wurtzite SnC (space group P63mc); DFT (PBEsol); bulk modulus B 137 GPa
Hg₄S₂TeSe (space group P4̄m2, no. 115); Stillinger-Weber (force field); bulk modulus B 55 GPa
Ir2CoPdSi8 (space group R-3m); MACE-MPA-0 (machine-learned potential); bulk modulus B 166 GPa
RuZrTiN3 (space group P3m1); PET-OMat-S (machine-learned potential); bulk modulus B 251 GPa